DFT results

formula  space group  system  functional  remark  result
free pair of neutral cobalt and rubidium atoms  -  lowest electronic state found, spin-unrestricted  scalar-relativistic r2SCAN  -  ⟨S²⟩ at 0.25 Å 2.00; ⟨S²⟩ at 0.3 Å 2.01; ⟨S²⟩ at 0.35 Å 0.00; ⟨S²⟩ at 0.4 Å 6.01; ⟨S²⟩ at 0.45 Å 6.01; ⟨S²⟩ at 0.5 Å 2.01
gas-phase B(CF₃)Cl₂ fragmentation yielding BCl₂ and CF₃  -  -  ωB97M-V//ωB97X-D3(BJ)  not checked against measurements  BDE at 0 K 4.41 eV
wurtzite ZnO  P63mc  Er on Zn's site, with the pure elements as reservoirs  r2SCAN with HSE06 band edges  the guest's 4f shell is frozen; not checked against measurements  defect formation enthalpy with the Fermi energy at midgap -4.91 eV; most stable charge state with the Fermi level at midgap 1 e
the reaction NbF5(g) + 13/2 SiH2I2(g) → NbSi2(s) + 5/4 SiF4(g) + 13/4 SiI4(g) + 13/2 H2(g)  -  -  optB88-vdW//rev-vdW-DF2  this method missed its lab check, putting depositions too far uphill  ΔE_elec of reaction -3.25 eV; ΔG_rxn (200 °C, each gas at 1 bar) -4.36 eV; ΔG_rxn (300 °C, each gas at 1 bar) -4.56 eV; ΔG_rxn (400 °C, each gas at 1 bar) -4.77 eV
reaction MoCpN(CO)* → MoN(CO)* + (Cp)* on Mo(110)  -  -  harmonic transition-state theory on RPBE//rev-vdW-DF2  only an estimate, as no saddle converged  log10(kf/s⁻¹) at 200 °C -8.4; log10(kf/s⁻¹) at 300 °C -4.8; log10(kf/s⁻¹) at 400 °C -2.2; log10 of the site-normalized backward rate constant in s⁻¹ at unit coverages, 300 °C 0.6
amorphous Si₃N₄ film surface with NH₂ and NH site densities of 4.3 and 4.3 nm⁻², respectively  -  reaction [C5H8O2]H* + RuO4 → [C5H8O2]ORuO2(OH)* at a full inhibitor layer of pivalic acid (bound by tBuCOOH + NH2* → C5H9O2* + NH3; 3.4 per nm²), less one molecule per cell,, 1.16 nm² cell, gas at 10 Pa  transition-state theory on optB88-vdW//r2SCAN+rVV10  not checked against measurements; an unconfirmed saddle; its edge-sharing tetrahedra may be unusually reactive; one patch of a glass that a learned potential made; the slab has a lower form; with estimated vibrations  activation energy for reaction out of the adsorbed state from the Arrhenius equation at 250 °C 1.17 eV; lg(k/s⁻¹) for the reaction starting from the adsorbed state, 250 °C 0.5; log kb (base 10, backward reaction, s⁻¹) at 250 °C -2.5; log10 of the probability of reaction per gas-surface collision at 250 °C -8.0
the reaction Ru(CH3C(CH2)CHC(CH2)CH2)(EtCp)* → Ru(EtCp)* + CH3C(CH2)CHC(CH2)CH2* on Ru(10-15)  -  -  harmonic transition-state theory on RPBE//rev-vdW-DF2  -  log10(kf/s⁻¹) at 200 °C 11.3; log10(kf/s⁻¹) at 300 °C 11.6; log10(kf/s⁻¹) at 400 °C 11.8; log10 of the site-normalized backward rate constant in s⁻¹ at unit coverages, 300 °C -0.1
bare NiSi(010), in the setting Pnma, whose b is the shortest axis  -  C atom (in C2H5Ga; bonded to 2 H, C and Ga) of reacted GaEt3 (split into C2H5Ga (on Ni) and 2 × C2H5 (on Si)), coverage 0.89 per nm²  r2SCAN ΔSCF on r2SCAN+rVV10 geometries  its lab check passed, but had no case like this; the thin slab distorts; the surface is metastable, as it has a lower form; other products may be lower  C 1s XPS peak position on a Fermi-referenced binding-energy scale calibrated with one measured line 284.03 eV